the monoclinic Bi4MnS7(010) surface (C2/m, #12) (terminated by Bi4MnS7 over Bi4MnS7) was studied in r²SCAN, where its tensile surface stress averaged over directions equals 0.2 N/m. As on Se's site in cristobalite-like GeSe2 (I-42d) was studied in HSE06, where its zero phonon line (hole capture at charge -1) equals 1.38 eV, its relaxation energy (hole capture at charge -1) equals 0.26 eV, its mean phonon energy (hole capture at charge -1) equals 31 meV, its lower bound on the Huang Rhys factor (hole capture at charge -1) equals 8.3, its classical barrier to nonradiative capture (hole capture at charge -1) equals 1.24 eV and its emission peak if radiative (hole capture at charge -1) equals 1.13 eV. Cu vacancy in Cu2CdGeSe4 (Pmn21) was studied in r²SCAN with HSE06 band edges, where its transition level above valence band (0/-1) equals 0.05 eV and its transition level below conduction band (0/-1) equals 0.89 eV. The (111) surface of Ag2CdGeTeSe3 (Cm) (ending in Ag over Se and Cd, from the bulk band edges) was studied in r²SCAN+rVV10, where its electron affinity equals 5.14 eV. Within r²SCAN with HSE06 band edges, the point defect Vac_{O} in monoclinic Cs3Y(PO4)2 (P21, #4) (2a site at (0.43, 0.32, 0.99)) (remark: further charges may be stable) is found to have a transition level above valence band (+2/0) of 2.75 eV and a transition level below conduction band (+2/0) of 3.51 eV. The point defect Bi_{Tb} in tetragonal TbBi2O4Br (P4/mmm, #123) (at the chemical potential limit most favorable to the defect) was studied in r²SCAN with HSE06 band edges (remark: further charges may be stable), where its formation energy with Fermi level at valence band top (charge +2) equals -1.14 eV, its formation energy with Fermi level at valence band top (charge +1) equals -0.62 eV and its formation energy with Fermi level at valence band top (charge 0) equals -0.02 eV. Within r²SCAN+rVV10, the (011) surface plane of monoclinic Sb2S3 (diantimony trisulfide) (P21/m, #11) (terminated by 2 Sb over S, from the bulk band edges) is found to have an ionization energy of 4.87 eV. the orthorhombic ErCd3(010) surface (Cmcm, #63) (terminated by Cd over Er) was studied in r²SCAN, where its outer atoms move out from slab middle (Cd) equals -0.10 Å.